According to one-shot HSE06 on r2SCAN+rVV10 orbitals and geometries, a freestanding Hf$_{0.5}$Zr$_{0.5}$O$_{2}$ membrane with (-111) faces and 6 cation layers, derived from the monoclinic P21/c polymorph (Hf and Zr in alternate planes, bare, doped with 1 Sr for Hf and 1 O vacancy per 44 Å² cell, dopants in the middle layers) (remark: not checked against measurements) has an E$_{sol}$ vs. SrO (rock salt, consumed) and HfO$_{2}$ (monoclinic, released) of 1.555 eV per Sr.

According to r2SCAN+rVV10, a free-standing (100) film of 6 cation layers cut from polar orthorhombic (Pca21) ZrO2 (polar axis c, 1×2 cell, bare, doped with 1 Sr for Zr and 1 O vacancy per 51 Å² cell, dopants in the second cation layer) (remark: not checked against measurements; includes a move of the O vacancy to the surface) has an E$_{sol}$ vs. SrO (rock salt, consumed) and ZrO$_{2}$ (monoclinic, released) of 0.682 eV per Sr and a change in vacuum-level discontinuity on dopant incorporation (surface near the dopants minus remote surface) of -0.20 eV.